crystal & symmetry & case & functional & result \\
\hline
WMo$_{3}$ & Immm & - & SG4 & V/N 15 Å3/atom \\
La$_{2}$AgSn$_{3}$ & Cm & - & r²SCAN+SOC & calculated E$_{gap}$ 0.0 eV \\
CaMnSi$_{2}$O$_{6}$ & R$\bar{3}$ & -1% uniaxial strain parallel to [11$\bar{2}$0] & r²SCAN+rVV10 & maximum atom-resolved spin moment 4.418 Bohr magnetons; strain energy 0.449 meV per atom; uniaxial stress σ (positive in tension) -1.146 GPa \\
CaGaAlS$_{4}$ & P4/nbm & - & DFT (PBEsol) & electron effective mass m* 0.36 m0 \\
AuGeAs & R3m & - & DFT (r2SCAN) & V/N 24 Å3/atom \\
P-Ti$_{3}$AlC & - & - & N12 & V/N 14 Å3/atom \\
ScBr2I & C2/m & - & HISS & calculated direct gap E$_{g}$,dir 0.919 eV \\
Rb$_{3}$CdH$_{5}$ & I4/mcm & - & MACE-MPA-0 (machine-learned potential) & elastic stiffness constant C$_{44}$ 12.95 GPa; isotropic Poisson ratio (VRH) 0.265; speed of sound (longitudinal, polycrystalline) 3.354 km s⁻¹; transverse elastic wave velocity in the polycrystal 1.895 km s⁻¹; Debye temperature from elastic constants 224.6 K \\